DFT results

compound & space group & system & functional & result \\
\hline
eta2-AlCu & C2/m & - & DFT (PBEsol) & density of states within about 0.2 eV of the Fermi level 0.215 states/eV per atom \\
rhombohedral NiPd & R3̄m & lattice parameters set to NiCu values & DFT (PBEsol) & density of states within about 0.2 eV of the Fermi level 1.403 states/eV per atom; mean Fermi velocity 3.449 10⁵ m/s; spin polarisation near the Fermi level -65.73 %; largest spin moment on one atom 0.713 μB; Drude plasma energy (mean over directions) 7.991 eV; Drude plasma energy (in the basal plane) 8.168 eV \\
Zr2Nb3C2N3 & R3m & +1% biaxial strain in the (11-20) plane & r2SCAN meta-GGA & density of states within about 0.2 eV of the Fermi level 0.337 states/eV per atom; energy relative to the unstrained cell 3.867 meV/atom; mean in-plane stress, positive in tension 5.491 GPa \\
PtNi3Ge2Si2 & Pm & -0.5% biaxial strain in the (001) plane & DFT (PBE) & density of states within about 0.2 eV of the Fermi level 0.342 states/eV per atom; energy relative to the unstrained cell 0.485 meV/atom; mean in-plane stress, positive in tension -1.045 GPa \\
rhombohedral Cu₂F₃ & R3̄c & - & DFT (PBEsol) & density of states within about 0.2 eV of the Fermi level 0.840 states/eV per atom; spin polarisation near the Fermi level -99.06 %; largest spin moment on one atom 0.411 μB \\
rhombohedral Pb₂NCl & R3̄m & - & r2SCAN+rVV10 & density of states within about 0.2 eV of the Fermi level 0.089 states/eV per atom \\
hexagonal Nb₃Co₃GeSi₂ & P6̄ & - & rVV10 & density of states within about 0.2 eV of the Fermi level 0.821 states/eV per atom; spin polarisation near the Fermi level -4.89 %; largest spin moment on one atom 0.412 μB \\
hcp Cu & P6₃/mmc & -1% isotropic strain within the (0001) plane & DFT (PBE) & density of states within about 0.2 eV of the Fermi level 0.324 states/eV per atom; mean Fermi velocity 10.06 10⁵ m/s; energy relative to the unstrained cell 2.507 meV/atom; mean in-plane stress, positive in tension -3.666 GPa \\